DFT results

harmonic transition-state theory on optB88-vdW//rev-vdW-DF2 predicts that the decomposition of surface-bound SiH₂Cl₂ to surface-bound SiH₂Cl and Cl on Si-terminated IrSi(011) (b < a < c) bearing an F precoverage of 5.1 per nm² (A = 1.57 nm²) (remark: the same calculation in rev-vdW-DF2 missed its lab check on clean surfaces' barriers; only an estimate, as no saddle converged) has a log10 of the reverse rate constant in s⁻¹ at 300 °C, per site at unit coverages of 4.0. r2SCAN+rVV10 predicts that the band of the symmetric Ir-O stretch of OH bonded to two Ir (one mode per cell) at the reacting site after the step H2O → OH* + H* (H2O dissociates at a bond to H) on bare Ir(111) (1.0 nm² cell) (remark: the product may have lower forms) has an avg. bond length (stretching bonds) of 2.140 angstrom and a Cartesian force constant of the bonded pair projected onto the bond axis of 4.7 eV/Å². DFT-PBEsol predicts that the band of the rock of NH2 bonded to Si (mixed with the bend of NH bonded to two Si; the lower in wavenumber of 2 such; one mode per cell) at the reacting site before the step N-MoF5* + N2H4 → N-MoF4(NHNH2)* + HF (earlier: MoF6 binds at N-H and loses F as HF; one surface proton had also moved) on (0001) surface of β-Si₃N₄ bearing 6.0 NH₂ and 6.0 NH per square nanometer (simulation cell of 1.5 nm²) (remark: not checked against measurements; rough, from few k-points) has an infrared band strength per cell, summed over the two in-plane axes of 150 km/mol. hybrid DFT (HSE06) gives the Mn_Zn defect in indium gallium zinc oxide (ZnInGaO₄) (space group R3m, #160) (ordered configuration, +1 charge state, 4 unpaired spins) (remark: its small supercell probably lowers the symmetry) a dNN(Mn–O) of 1.90 angstrom, a spring constant for stretching between manganese and the closest oxygen atom of 7.5 eV/Å², a d(Mn–O) for the 2nd–3rd nearest O atoms of 1.97 angstrom, a Mn–O stretching force constant for the 2nd to 3rd nearest O atoms of 4.4 eV/Å², a d(Mn–O) for the 4th nearest O atom of 1.98 angstrom and a Mn–O stretching force constant for the 4th nearest O atom of 4.0 eV/Å². rev-vdW-DF2//r2SCAN+rVV10 gives the etch step (*Si)SiF3 + Cl(g) → *Si• + SiClF3(g) (Cl• breaking the last Si-Si back bond; once the site has reacted with 2 F2) on Si(111) whose top-layer Si atoms each carry one F (cell area 1.15 nm²) (remark: not checked against measurements; an adsorbed atom starts beneath the surface; its electronic state is in doubt; without the halogen atom's spin-orbit coupling) a reaction energy from the separated reactants to the adsorbed products, before desorption of -3.13 eV. PBE0-D3(BJ)//ωB97X-D3(BJ) predicts that the entrance-channel complex of the gas-phase Ti(CH₃O)Br₃ + CH₃OH → Ti(CH₃O)₂Br₂ + HBr protolysis (total electron spin 0) (remark: not checked against measurements) has a ΔH_298 with respect to the isolated reactants of -51.2 kJ/mol. DFT (r2SCAN) predicts that an O atom (bonded to 2 Ga and 1 Zn; 3.14 Å from the defect) at interstitial H (charge -1; as a hydroxyl; nearest metals Ga at 2.4 Å, Ga at 2.5 Å, Zn at 2.8 Å, Ga at 2.9 Å and Ga at 3.0 Å) in non-crystalline Ga-Zn oxide of metal composition Ga:Zn = 5:1 (remark: not checked against measurements; a learned potential made the glass; metals trap two of the electrons; includes a lasting rearrangement of the glass; without the cell's charged background, about 0.2 eV higher per unit of positive charge; with the core hole its sign may differ) has an initial-state O 1s binding energy relative to the average for oxygen in the defect-free film of -0.35 eV and an O 1s binding energy shift without final-state effects, relative to the same atom in the absence of the defect of -0.08 eV. RPBE//r2SCAN+rVV10 predicts that the reaction HCl(g) → Cl(surface) + 1/2 H2(g) on W(110) precovered with 0.5 ML O in threefold hollow sites (2×1), with 14.2 Cl/nm² then adsorbed (cell area 1.13 nm²) (remark: r2SCAN+rVV10 missed its lab check; a rebuilt layer, which a real surface needn't reach) has an integral reaction energy at this coverage, averaged from zero coverage of -0.10 eV. r2SCAN molecular dynamics predicts that the recoil ejection of AlCl from the surface of reconstructed OH-terminated amorphous Al₂O₃ after substitution of OH by Cl at an areal density of 5.4 nm⁻² (kick along the outward normal to the group fragment of 1 Al and 1 Cl as a whole with ligands that it shared with its neighbours, which has 3 Al-O and 1 Cl-Al bonds to the surface and whose Al lies 3.80 Å below the highest atom, 1.11 nm² cell at 0 K, one trajectory after a recoil of 28.84 eV) (remark: a learned potential made the glass) has a rise of the fragment of 1 Al and 1 Cl (at 103.03 fs) of 6.52 Å. r2SCAN+rVV10 gives Nb_3/α-cristobalite SiO₂(101) with 4.9 single Si–OH groups per nm² (most stable three-dimensional or standing geometry) a closest Nb···Nb contact within the cluster of 2.21 angstrom, a closest contact with a surface O atom of 2.31 angstrom, a net atomic charge summed over the cluster, Bader method of 0.28 e, a Hirshfeld net spin population N↑ − N↓ of the cluster of 0.9 μ_B and an adhesion energy from a single-point free-cluster reference at the supported geometry (positive if bound) of 1.70 eV. PBEsol ΔSCF on HSE06 geometries predicts that a Si atom (bonded to 2 O at 1.61 to 1.62 Å, 1 Cl at 2.04 Å and 1 Si at 2.36 Å; bonded to the added Cl; 0.8 Å into the Si from the interface) at a regular Si-Si bond with added Cl (charge 0; spin moment 1 μB; 1.0 Å into the Si from the interface) in a stack of model 2 of the SiO₂/Si(001) interface (remark: atoms' shifts narrowly missed their lab check; one small model of the interface; the named bond stays whole, and another breaks; the frozen core made Si's shifts 12% too large in test molecules) has a contribution of initial-state effects to the silicon 2p XPS shift compared with the same atom without the defect of 0.29 eV and a final-state relaxation contribution to the Si 2p BE shift vs. the same atom with no defect of 0.36 eV. hybrid DFT (HSE06) gives the Co_Sn defect in rutile tin dioxide (charge +1, spin 1, about C2v symmetry, nucleus: Co with 6 O at 1.81 to 1.99 Å, part of the defect and with the most spin) (remark: the ground state is unsure) a site spin magnetisation (Voronoi-cell integration) of 0.997 electrons, a s contribution to the site's PAW-sphere spin magnetisation of 0.003 electrons, a spin-up minus spin-down p occupation in the atom's PAW sphere of 0.003 electrons and a d-projected spin magnetization within the atom's PAW sphere of 0.978 electrons. hybrid DFT (HSE06) gives the Ni_Zn defect in Zn₄SeS₃ (space group P4̄3m, #215) (ordered phase of the alloy) (remark: less sure for a partly filled d or f shell; the host's gap may be too narrow; this method missed its lab check) a transition level ε(0/−1) measured from the VBM of 2.13 eV and a transition level ε(0/−1) measured down from the CBM of 0.90 eV. rev-vdW-DF2 predicts that an ordered monolayer of the sulfonic acid C6H6O3S (R-SO3H → RSO3* + ½ H2, R = phenyl) on bare Ni(111) substrate (molecular coverage 4.81 nm⁻², 2 per periodic cell) (remark: not checked against measurements) has a per-molecule reaction energy ΔEr (from the uncoated surface and gaseous reactant, ΔEr < 0 favorable) of -1.31 eV, a reaction energy per unit area relative to the uncoated surface and gas-phase molecules (negative = favorable) of -6.3 eV/nm² and a work function Φ of the uncoated substrate of 5.36 eV. DFT (r2SCAN) predicts that an O atom (bonded to 2 Ga and 2 Zn; 3.94 Å from the defect) at interstitial H (charge -1; as a hydroxyl; nearest metals Zn at 2.2 Å, Zn at 2.5 Å, Ga at 2.7 Å, Ga at 2.8 Å and Ga at 3.0 Å) in non-crystalline Ga-Zn oxide of metal composition Ga:Zn = 1:1 (remark: not checked against measurements; a learned potential made the glass; metals trap two of the electrons; without the cell's charged background, about 0.2 eV higher per unit of positive charge; with the core hole its sign may differ) has an initial-state O 1s binding energy relative to the average for oxygen in the defect-free film of -0.09 eV and an O 1s binding energy shift without final-state effects, relative to the same atom in the absence of the defect of 0.02 eV. r2SCAN + T-matrix and Boltzmann transport predicts that the Li_C defect in 4H-silicon carbide (space group P6₃mc, #186) (4H crystal, defect of charge +1, Li shifted off the k-type C site as in a vacancy-interstitial complex, carrier-phonon scattering omitted, orientation-averaged) (remark: this method missed its lab check on dopants that give free carriers; the defect's scattering is probably a little low; rough, as it's largely extrapolated to long waves) has a κph (T = 300 K, n_def = 1 × 10²¹ cm⁻³) of 50.9 W m⁻¹ K⁻¹.